Computed values

r2SCAN run on LaY2Ge4 [Immm] finished: interband ε2 averaged over 800–2500 nm = 34
r2SCAN run on NaFe4Sb12 [Im-3] finished: volume = 23.1 Å3/atom
r2SCAN+rVV10 run on monoclinic C₇H₆N₄NiS₂ [P2₁/c, no. 14] finished: energy above the ground-state hull = 245 meV/atom, atomization energy per atom = 4.90 eV atom⁻¹, mass density = 1.70 g/cm3
r2SCAN+U run on monoclinic CrTiO₄ (chromium titanium oxide) [P2₁/c, no. 14] finished: Bader partial charge averaged over Cr sites = 2.10 e, Bader partial charge averaged over Ti sites = 2.42 e, Bader partial charge averaged over O sites = -1.13 e
r2SCAN+U run on orthorhombic RbU₃O₉ (rubidium uranium oxide) [Cmmm, no. 65] finished: Bader partial charge averaged over Rb sites = 0.93 e, Bader partial charge averaged over U sites = 3.03 e, Bader partial charge averaged over O sites = -1.11 e
r2SCAN run on triclinic Ta₄Rh₅Ir intermetallic [P-1, no. 2] finished: Ta 5d projected DOS at the Fermi level (states/eV per Ta atom) = 0.92, Rh 4d projected DOS at the Fermi level (states/eV per Rh atom) = 0.45, Ir 5d projected DOS at the Fermi level (states/eV per Ir atom) = 0.32
r2SCAN run on tetragonal SrCa₂GaO (strontium calcium gallium oxide) [P4/mmm, no. 123] finished: interband part of Im ε(ω) at a photon energy of 3 eV = 8.8, interband part of Im ε(ω) at a photon energy of 5 eV = 4.2
r2SCAN run on ThCr2Si2-type BaCo₂As₂ [I4/mmm, no. 139] finished: 4p-projected electron count per As site in the occupied bands = 4.1, EF-referenced center of mass of the occupied As 4p partial DOS = -3.89 eV
r2SCAN run on orthorhombic SrMgSn₂ intermetallic [Pnma, no. 62] finished: Sr 4d projected DOS at the Fermi level (states/eV per Sr atom) = 0.18, Sn 5s projected DOS at the Fermi level (states/eV per Sn atom) = 0.053, Sn 5p projected DOS at the Fermi level (states/eV per Sn atom) = 0.21
r2SCAN+U shifted to the HSE06 gap run on sarcopside Fe3(PO4)2 [P21/c] finished: refractive index at 589 nm for light polarized at 40° to a = 1.74, nb(589 nm) = 1.77, n (λ = 589 nm, E at 39° to c) = 1.77; vs experiment: refractive index 1.675 (sarcopside, at 589 nm, least principal value, natural mineral)
r2SCAN run on NiAs-type nickel bismuthide [P6₃/mmc, no. 194] finished: interband part of Im ε(ω) at a photon energy of 3 eV = 18, interband part of Im ε(ω) at a photon energy of 5 eV = 6.6
r2SCAN+rVV10 run on orthorhombic Sr₂InN (strontium indium nitride) [Cmcm, no. 63] finished: elastic constant C44 = 34.6 GPa, elastic constant C55 = 22.1 GPa, elastic constant C66 = 20.5 GPa